DFT results

DFT-LDA predicts that molybdenum tribromide (P6$_{3}$/mcm) has a N(E) within ~0.2 eV of E$_{F}$ of 0.254 states/eV per atom, a DOS spin polarization near E$_{F}$ of 44.08 % and a highest spin magnetic moment among all atomic sites of 1.620 μB.

GGA-PBEsol predicts that Ti4PtZn (C2/m) has a N(E) within ~0.2 eV of E$_{F}$ of 0.870 states/eV per atom.